{"compound": "SiH3-Br + H3O⁺(aq) (acid hydrolysis, Si–Br cleavage)", "system": "extra explicit waters: 3, etchant: 1 M, mechanism: associative", "method": "DLPNO-CCSD(T)/CBS//B3LYP-D4 plus ωB97M-V/SMD solvation", "remark": "this method missed its lab check; no saddle was found, so a constrained structure stands in for it; probably too high, as the hydronium must stay beside the bond", "free energy of the Si–O bond-forming transition state TS1 relative to the isolated reactants at 25 °C [kJ mol⁻¹]": 56.7}
{"compound": "F-adsorbed Si(100) (θ = 5.1 F/nm², clean starting surface: p(2×2), buckled dimers)", "system": "removal of one surface atom as SiF2(g), simulation cell with a 1.18 nm² cross-section parallel to the surface", "method": "HSE06//r2SCAN+rVV10", "remark": "not checked against measurements; an upper bound", "removal energy at the easiest site found, with any ligands taken from the surface [eV]": 4.60}
{"compound": "elementary step cyclo[CH(O)CHCHCHCH]* + O* -> cyclo[CCH(O)CHCHCH]* + OH* on the Rh(211) surface", "method": "RPBE//rev-vdW-DF2", "reaction barrier referenced to the separately adsorbed reactants [eV]": 1.99}
{"compound": "amorphous SiO2 with 4.1 OH per nm²", "system": "reaction [C4H10O3P]* + Ru(chd)(CO)3 → [C4H10O3P]Ru(chd)(CO)2* + CO (Ru(chd)(CO)3 = tricarbonyl(1,3-cyclohexadiene)ruthenium) at a full inhibitor layer of butylphosphonic acid (bound by BuPO3H2 + OH* → PC4H10O3* + H2O; 3.4 per nm²), 1.45 nm² cell, gas at 10 Pa", "method": "transition-state theory on r2SCAN+rVV10", "remark": "not checked against measurements; from a constrained structure, not a true saddle; one patch of a glass that a learned potential made; the slab has a lower form; with estimated vibrations", "Arrhenius E_a of the reaction from the adsorbed state at 250 °C [eV]": 1.73, "log10 of the attempt frequency for reaction from the adsorbed state in s⁻¹ at 250 °C": 13.9, "log10 of the first-order rate constant for reaction of the adsorbed species, in s⁻¹, at 250 °C": -2.7, "log10 of the backward rate constant (s⁻¹) at 250 °C": 9.9, "base-10 logarithm of the reactive sticking coefficient, 250 °C": -15.5}
{"compound": "β-gallia", "system": "Nb dopant on a Ga site, charge state +2, at the Ga site coordinated by 6 O at 1.94–2.07 Å", "method": "r2SCAN", "average net Bader charge of 4 gallium atoms at a distance of 3.4 Å from the defect centre [e]": 1.92}
{"compound": "the reaction AlH(N(CH3)2)* → Al(N(CH3)2)* + H* on Al/Ir-terminated IrAl(110)", "method": "r2SCAN+rVV10//rev-vdW-DF2", "remark": "the same calculation in rev-vdW-DF2 missed its lab check; a bond is so stretched that an adsorbate may be little more than its pieces", "E_TS − E_IS, with the adsorbed reactant as initial state [eV]": 0.17}
{"compound": "amorphous Ta2O5 with 4.7 OH per nm²", "system": "reaction HfCp2Cl2 → HfC10H10Cl* + Cl* (HfCp2Cl2 = dichlorobis(cyclopentadienyl)hafnium), 1.27 nm² cell, gas at 10 Pa", "method": "transition-state theory on r2SCAN+rVV10", "remark": "this method missed its lab check on sticking probabilities; one patch of a glass that a learned potential made; other bonds change too; the product can fall back, so it assumes a further step that takes 1 s; the slab has a lower form; with estimated vibrations", "log10 of the net rate per site in s⁻¹ at 150 °C, ignoring competing reactions": 2.1, "log10 of the net rate per site in s⁻¹ at 250 °C, ignoring competing reactions": 0.6, "log10 of the net rate per site in s⁻¹ at 350 °C, ignoring competing reactions": -1.9, "log10 of the net rate per site in s⁻¹ at 450 °C, ignoring competing reactions": -3.6}
{"compound": "the reaction SiCl3CH3* → CH3* + SiCl3* on Ni-terminated δ-Ni2Si(100) (axes b < a < c)", "method": "RPBE//rev-vdW-DF2", "E_TS − E_IS, with the adsorbed reactant as initial state [eV]": 1.01, "transition-state energy referenced to the vapor-phase reactant [eV]": 0.98}